Formula  Symmetry  Case  Theory  Remark  Surface energy [J/m^2]
MgY8S4  I4/m  (101) surface, 7.3 Å film  HSE06  doubtful: it includes the strain energy of another functional's geometry  1.14
Ba2PdO3  Immm  (001) surface, 19.8 Å film  r2SCAN  -  0.50
Pd4In3Al  P4/mmm  (110) surface, 6.6 Å film  HSE12  doubtful: it includes the strain energy of another functional's geometry  1.07
ScAu2Zn  Fm-3m  (110) surface, 4.6 Å film  optPBE-vdW  doubtful: it includes the strain energy of another functional's geometry  1.01
MgPrGa(101̄0) surface  P6̄2m  6.4 Å film  PET-OMat-S (machine-learned potential)  -  1.01
BaPdCuSb₂(100) surface  P4/nmm  9.3 Å film  HSE06  doubtful: it includes the strain energy of another functional's geometry  0.67
NiAg₂Al₄(100) surface  I4mm  4.3 Å film  HSE06  doubtful: it includes the strain energy of another functional's geometry  1.24
Sr₃Mg₂Al₄(010) surface  C2/m  4.8 Å film  PBEsol  -  0.62
Ti3Mo3Al2  R32  (10-10) surface, 10.2 Å film  HSE06  doubtful: it includes the strain energy of another functional's geometry  2.37
K₃OBr(100) surface  P4/mbm  14.5 Å film  SevenNet-0 (machine-learned potential)  -  0.19
Li₂Ba₂PSb(112̄0) surface  P6̄m2  4.7 Å film  SCAN+rVV10  doubtful: it includes the strain energy of another functional's geometry  0.62
Hf4ZrC5  I4/m  (100) surface, 14.6 Å film  r2SCAN  -  2.54
BaPd₂InGe(100) surface  P4/nmm  6.7 Å film  LDA  doubtful: it includes the strain energy of another functional's geometry  1.00
La2CoSi  R3m  (11-20) surface, 4.0 Å film  HISS  doubtful: it includes the strain energy of another functional's geometry  0.91
ScZr₂Zn₅(100) surface  I4/mmm  4.4 Å film  r2SCAN  -  1.54
SnAs(101̄0) surface  P6₃/mmc  6.9 Å film  HSE06  doubtful: it includes the strain energy of another functional's geometry  0.48
CuIn₃(110) surface  P2₁/m  7.1 Å film  HSE06  doubtful: it includes the strain energy of another functional's geometry  0.54
Ru₅Rh(100) surface  C2/m  4.7 Å film  r2SCAN  -  3.05
PbCdOCl2  P21/c  (010) surface, 12.1 Å film  r2SCAN  -  0.22
Li₂CdGe(110) surface  Fm3̄m  6.7 Å film  PBEsol  -  0.74
YMoO3  Pnma  (100) surface, 8.8 Å film  PBEsol  not the ground state; doubtful: the cells may be in different spin or electronic states, so their differences needn't come from the stated change  1.31
MnNi3Ga2  P-3m1  (10-10) surface, 10.5 Å film  HSE06  doubtful: it includes the strain energy of another functional's geometry  1.74
CaZnO₂(101̄0) surface  P3₁21  11.0 Å film  r2SCAN  -  1.08
Co3PdNi6  P21/m  (010) surface, 5.2 Å film  HSE06  doubtful: it includes the strain energy of another functional's geometry  1.54